First-principles data

r2SCAN+rVV10 gives MgAl2TeSe3 (space group P1) an upper limit of the phonon spectrum of 396 cm-1, a highest zone-center longitudinal optical phonon frequency of 393 cm-1, a centroid of the phonon DOS of 197 cm-1, a Debye temperature from the first moment of the phonon density of states of 379 K, a largest frequency gap in the phonon band structure of 51 cm-1 and an E_ZPE of 36.7 meV atom⁻¹.

r2SCAN+U gives CoCrV4O12 (space group P1) an average on-site force constant of Co of 149 N/m, an average on-site force constant of Cr of 294 N/m, an average on-site force constant of V of 676 N/m and an average on-site force constant of O of 241 N/m.